AlPO4 (space group C2/c) by r²SCAN -> E_f -2.84 eV/atom; vs experimental value: AlPO4 (phase not stated): formation enthalpy -1733.8 kJ/mol (single crystal, 298 K)